Simulation summary

Crystal & Symmetry & Theory & Transverse sound velocity v$_{t}$ of the polycrystalline aggregate [km/s] & Debye temperature from elastic constants [K] \\
\hline
copper aluminum indium oxide (Cu$_{3}$Al$_{2}$InO$_{6}$) & C2/m & DFT-PBEsol & 3.375 & 505.0 \\